Simulation summary

## EuAgP [P6_3/mmc]
r²SCAN results
ħω_p: 1.21 eV
rms band velocity at the Fermi level: 3.44 ×10⁵ m/s
product of resistivity and mean free path: 127 ×10⁻¹⁶ Ω m²
minimum plasma frequency: 0.57 eV
ω_p,max: 1.42 eV
resistivity scaling figure of merit ρλ for the best axis: 95.3 ×10⁻¹⁶ Ω m²

## Ni3Co3Se8 [R-3m]
r²SCAN results
ħω_p: 2.87 eV
rms band velocity at the Fermi level: 3.34 ×10⁵ m/s
product of resistivity and mean free path: 21.7 ×10⁻¹⁶ Ω m²
minimum plasma frequency: 2.81 eV
ω_p,max: 2.98 eV
resistivity scaling figure of merit ρλ for the best axis: 21.6 ×10⁻¹⁶ Ω m²

## ZrTiTe4 [P2/m]
r2SCAN+rVV10 results
ħω_p: 2.14 eV
rms band velocity at the Fermi level: 3.87 ×10⁵ m/s
product of resistivity and mean free path: 45.1 ×10⁻¹⁶ Ω m²
minimum plasma frequency: 1.58 eV
ω_p,max: 2.47 eV
resistivity scaling figure of merit ρλ for the best axis: 33.6 ×10⁻¹⁶ Ω m²

## Y3MnTe [P2_1/m]
r2SCAN+rVV10 results
ħω_p: 1.56 eV
rms band velocity at the Fermi level: 1.89 ×10⁵ m/s
product of resistivity and mean free path: 43.1 ×10⁻¹⁶ Ω m²
minimum plasma frequency: 0.93 eV
ω_p,max: 2.22 eV
resistivity scaling figure of merit ρλ for the best axis: 23.9 ×10⁻¹⁶ Ω m²